Computed values

When Cl substituting for O in CoNiO2 [R-3m] (1 in 14) is calculated with PBE, the ΔE_sub is 2.3 eV.
When As substituting for O (site 3 of 8) in SiO2 [P1] (1 in 16) is calculated with PBE, the ΔE_sub is 6.2 eV.
When the point defect Li_Pd in L10 PdAu (1 in 16) is calculated with PET-MAD-S 1.6 (machine-learned potential), the ΔE_sub is -1.5 eV.
When the point defect Bi_Sb in Ge2SbGaTe5 [P3m1] (1 in 4) is calculated with r2SCAN (remark: doubtful: it includes the strain energy of another functional's geometry), the ΔE_sub is -0.2 eV.
When the point defect F_O in baddeleyite-type TaNO (1 in 8) is calculated with BLYP (remark: doubtful: it includes the strain energy of another functional's geometry), the ΔE_sub is 0.6 eV.
When the point defect O_N (next to 4 Ge) in ordered Sn0.5Ge2.5N4 [R-3m] (1 in 16) is calculated with PBE+rVV10L (remark: doubtful: it includes the strain energy of another functional's geometry), the ΔE_sub is -1.7 eV.
We ran SevenNet-0 (machine-learned potential) on Te substituting for As in Nb4AsP3 [Pmm2] (1 in 4) and found that its ΔE_sub is 0.9 eV.
When the point defect Ta_W in TiWCS [P-6m2] (1 in 8) is calculated with PET-OMAD-S (machine-learned potential), the ΔE_sub is -1.5 eV.
We ran PBEsol on C substituting for N in Al2NP [R-3m] (1 in 7) and found that its ΔE_sub is 1.0 eV.
When the point defect S_N (site 1 of 5) in YSc3AlN5 [R3m] (1 in 15) is calculated with LDA (remark: doubtful: it includes the strain energy of another functional's geometry), the ΔE_sub is 1.5 eV.
When the point defect Al_Ga in Be4ReGa [F-43m] (1 in 4) is calculated with PBEsol, the ΔE_sub is -0.8 eV.
We ran rVV10 on Pb substituting for Ge in IrPdGe [P4/nmm] (1 in 8) (remark: doubtful: it includes the strain energy of another functional's geometry) and found that its ΔE_sub is 1.3 eV.
When the point defect Br_S (site 4 of 4) in ordered SnSSe0.5Te0.5 [P1] (1 in 8) is calculated with r2SCAN+D3(BJ), the ΔE_sub is -0.3 eV.
We ran vdW-DF2 on the point defect Zn_In (site 1 of 5) in In5AlSb6 [P1] (1 in 10) (remark: doubtful: it includes the strain energy of another functional's geometry) and found that its ΔE_sub is 0.4 eV.
When the point defect Nb_W (next to 10 Si) in ordered WGe0.5Si1.5 [Cmmm] (1 in 8) is calculated with PBEsol, the ΔE_sub is -0.5 eV.
We ran WC on the point defect Nb_Mo (site 1 of 3) in ordered W0.25Mo0.75Se2 [Pmm2] (1 in 6) (remark: doubtful: it includes the strain energy of another functional's geometry) and found that its ΔE_sub is -0.6 eV.
When the point defect O_N (next to 6 Al) in ordered Al0.75Ga0.25N [Pm-3m] (1 in 16) is calculated with PBEsol, the ΔE_sub is -0.3 eV.
When the point defect Cl_O (site 4 of 4) in HfSnSi2O8 [Cmm2] (1 in 16) is calculated with MACE-MPA-0+D3(BJ) (machine-learned potential), the ΔE_sub is 3.7 eV.
When the point defect Mn_Fe in FeCoPd2 [Pmmm] (1 in 8) is calculated with MACE-MPA-0 (machine-learned potential), the ΔE_sub is -0.2 eV.
We ran rev-vdW-DF2 on the point defect Bi_W in ordered W0.5Mo0.5Se2 [P-6m2] (under +2.4% of biaxial strain in the (0001) plane, 1 in 4) and found that its ΔE_sub is 4.8 eV.
When P substituting for Se (next to 1 Pt and 2 Ti) in TiPtSe2Te2 [Pm] (1 in 8) is calculated with MACE-MPA-0 (machine-learned potential) (remark: doubtful: it includes the strain energy of another functional's geometry), the ΔE_sub is 1.2 eV.
When Ge substituting for Sb in Na2Mg2SbAs [Pmma] (1 in 4) is calculated with RPBE (remark: doubtful: it includes the strain energy of another functional's geometry), the ΔE_sub is 1.4 eV.
When In substituting for Si (site 2 of 3) in TiSiC2 [P3m1] (1 in 9) is calculated with RPBE (remark: doubtful: it includes the strain energy of another functional's geometry), the ΔE_sub is 3.1 eV.
We ran PBE on the point defect Cd_In (site 1 of 6) in In6PAs3Sb2 [P3m1] (1 in 18) (remark: doubtful) and found that its ΔE_sub is 0.5 eV.